First-principles data

According to LAK on r²SCAN geometries, an O atom (bonded to 1 In, 1 Ga and 1 Zn at 1.83 to 2.13 Å) in amorphous InGaZnO4 (cooled at 270 K/ps) (defect-free, quenched sample 1) (remark: such values missed their lab check; a learned potential made the glass) has a quadrupole coupling C_Q of ¹⁷O of 4.88 MHz.